Calculations on orthorhombic Co2MnAs (space group Cmcm) with r2SCAN meta-GGA yield a density of 7.78 g cm⁻³, an energy relative to competing phases of 44 meV per atom, a cohesive energy (E_coh) of 4.09 eV/atom and a N(E_F) of 0.59 per eV per atom. With r2SCAN meta-GGA, we obtain for triclinic VCrCoCaSe6 (space group P1) a density of 5.23 g cm⁻³, an energy relative to competing phases of 79 meV per atom, a cohesive energy (E_coh) of 3.97 eV/atom and a N(E_F) of 0.27 per eV per atom. With r2SCAN+U, we obtain for monoclinic NiAlTaO6 (space group P21) an enthalpy of formation of -2.41 eV/atom. Calculations on monoclinic ScFeCaO4 (space group P21/m) with r2SCAN+U yield an enthalpy of formation of -2.97 eV/atom. With r2SCAN meta-GGA, we obtain for triclinic Ga2B (space group P-1) a density of 5.18 g cm⁻³, an energy relative to competing phases of 77 meV per atom, a cohesive energy (E_coh) of 3.88 eV/atom and a N(E_F) of 0.21 per eV per atom. Calculations on orthorhombic PmP2O6Br (space group Pbcm) with r2SCAN+rVV10 (remark: 4f moments left out) yield a net spin moment of 0.00 Bohr magnetons per atom. With r2SCAN+U, we obtain for orthorhombic Ni2ZnGeO5 (space group Cmcm) a mean atomic volume of 10.0 Å^3/atom. Calculations on monoclinic GeV2O7 (space group P21/c) with r2SCAN+rVV10 yield an enthalpy of formation of -2.30 eV/atom. With r2SCAN meta-GGA, we obtain for SrNi4Si (space group Pnma) an enthalpy of formation of -0.27 eV/atom. Calculations on cubic PtNiCo6 (space group Fm-3m) with r2SCAN meta-GGA yield a maximum on-site magnetic moment of 2.06 μ_B, a saturation magnetisation μ_0M_s of 1.61 T, a magnitude of the spin polarization at the Fermi level of 61 % and a min(E_non-FM) − E_FM of 134 meV per magnetic atom. Calculations on orthorhombic Mn3BaS4 (space group Cmc21) with r2SCAN meta-GGA yield a calculated band gap of 1.49 eV. Calculations on tetragonal Ti4Si (space group P4/nmm) with r2SCAN meta-GGA yield a mean atomic volume of 16.8 Å^3/atom. Calculations on trigonal MoBiCsSe5 (space group P3) with r2SCAN meta-GGA yield a net spin moment of 0.00 Bohr magnetons per atom. With r2SCAN meta-GGA, we obtain for tetragonal Pd7Fe (space group I4/mmm) a shear modulus G of 66 GPa and a Young's modulus of elasticity of 177 GPa. With r2SCAN meta-GGA, we obtain for orthorhombic Sc2Sr3P4 (space group Pnma) an enthalpy of formation of -1.38 eV/atom. Calculations on CsFe12Si16O48 (space group P2) with r2SCAN+U+rVV10 yield a density of 3.40 g cm⁻³ and an energy relative to competing phases of 31 meV per atom. Calculations on orthorhombic MoMg3 (space group Cmcm) with r2SCAN meta-GGA yield a density of 3.62 g cm⁻³, an energy relative to competing phases of 374 meV per atom, a cohesive energy (E_coh) of 2.32 eV/atom and a N(E_F) of 0.38 per eV per atom. Calculations on the (20-21) surface of trigonal Mn2LaN2 (space group P-3m1) with r2SCAN meta-GGA yield a WF of 3.22 eV. Experimentally, NiFe2O4 (Fd-3m) has a shear modulus of 73.4 GPa (polycrystal, 298 K) and a Young's modulus of 180 GPa. Calculations on orthorhombic nickel ferrite (space group Pmma) with r2SCAN+U yield a shear modulus G of 74 GPa and a Young's modulus of elasticity of 197 GPa. With r2SCAN meta-GGA, we obtain for orthorhombic AlCo2Pr2 (space group Immm) a density of 6.75 g cm⁻³, an energy relative to competing phases of 100 meV per atom and a N(E_F) of 0.57 per eV per atom. Calculations on monoclinic Ni3CoScAs4 (space group Pm) with r2SCAN+rVV10 yield a net spin moment of 0.00 Bohr magnetons per atom. With r2SCAN meta-GGA, we obtain for the (301) surface of HfFe4P2 (space group P42/mnm) an E_surf of 1.98 J/m2. In experiments on RuO4 (monoclinic, C2/c), the density is 3.29 g/cm³ (relative density). Calculations on RuO4 (space group C2/c) (no spin) with r2SCAN meta-GGA yield a density of 3.50 g cm⁻³ and a cohesive energy (E_coh) of 4.21 eV/atom. Calculations on rhombohedral Co3Mo4Ti (space group R-3m) with r2SCAN meta-GGA yield a shear modulus G of 88 GPa and a Young's modulus of elasticity of 233 GPa. With r2SCAN meta-GGA, we obtain for tetragonal Ti2RaSb2 (space group I4/mmm) a shear modulus G of 24 GPa and a Young's modulus of elasticity of 61 GPa. With r2SCAN meta-GGA, we obtain for triclinic Nb2Li7O9 (space group P-1) an enthalpy of formation of -2.46 eV/atom. Calculations on cubic FLiBe (space group Fd-3m) with r2SCAN+rVV10 yield a direction-averaged CLTE at room temperature (full QHA with r2SCAN) of 24.5 ppm/°C and a r²SCAN fraction of the positive part of CTE(300 K) compensated by modes with γ_i < 0 of 0.00 %. With r2SCAN+U, we obtain for triclinic AuCo3O6 (space group P-1) a calculated band gap of 1.00 eV. Calculations on rhombohedral ordered Sn0.75Ge0.25Te (space group R-3m) with r2SCAN+rVV10 yield a net spin moment of 0.00 Bohr magnetons per atom. Calculations on orthorhombic VTeF (space group Cmmm) with r2SCAN+rVV10 yield a mean atomic volume of 18.5 Å^3/atom. Calculations on MgScSbO5 (space group P-1) with r2SCAN meta-GGA yield a density of 4.85 g cm⁻³, an energy relative to competing phases of 14 meV per atom and a cohesive energy (E_coh) of 5.48 eV/atom. With r2SCAN+U, we obtain for monoclinic RhFeNa2O6 (space group P21/c) a maximum on-site magnetic moment of 3.36 μ_B, a saturation magnetisation μ_0M_s of 0.00 T, a magnitude of the spin polarization at the Fermi level of 0.00 % and a min(E_non-FM) − E_FM of -60 meV per magnetic atom.